{"compound": "cubic Mn₄ZrLa", "space_group": "F4̄3m", "system": "SL with (m, n) = (1, 1)", "method": "SOGGA", "electronic density of states near the Fermi level (within about 0.4 eV) [states/eV per atom]": 1.201, "degree of spin polarisation around E_F [%]": 12.54, "maximum local spin moment [μ_B]": 1.785, "MCA energy (positive for easy-axis anisotropy) [meV/atom]": 0.000, "MAE per unit volume (positive for easy-axis anisotropy) [MJ/m³]": 0.000, "local orbital moment on the most magnetic species [μ_B]": -0.010}
{"compound": "tetragonal GaAlCo₄Fe₂", "space_group": "P4/mmm", "system": "SL with (m, n) = (1, 1)", "method": "HSE06", "electronic density of states near the Fermi level (within about 0.4 eV) [states/eV per atom]": 0.443, "degree of spin polarisation around E_F [%]": -42.89, "maximum local spin moment [μ_B]": 3.071}
{"compound": "ZrTiPd4", "space_group": "Cmmm", "method": "PBEsol", "electronic density of states near the Fermi level (within about 0.4 eV) [states/eV per atom]": 0.622}
{"compound": "orthorhombic Ni₂Nb", "space_group": "Immm", "method": "PBEsol", "electronic density of states near the Fermi level (within about 0.4 eV) [states/eV per atom]": 0.740}
{"compound": "TaNbS4", "space_group": "P-6m2", "system": "3 + 3 superlattice", "method": "HSE06+D3(BJ)", "electronic density of states near the Fermi level (within about 0.4 eV) [states/eV per atom]": 0.565}
{"compound": "Ca2AgO3", "space_group": "C2/m", "method": "PBEsol", "electronic density of states near the Fermi level (within about 0.4 eV) [states/eV per atom]": 0.193}
{"compound": "hexagonal IrRuFe₆", "space_group": "P6̄m2", "system": "SL with (m, n) = (1, 1)", "method": "WC", "electronic density of states near the Fermi level (within about 0.4 eV) [states/eV per atom]": 1.205}
{"compound": "D023 titanium trialuminide", "method": "r2SCAN+rVV10", "electronic density of states near the Fermi level (within about 0.4 eV) [states/eV per atom]": 0.328}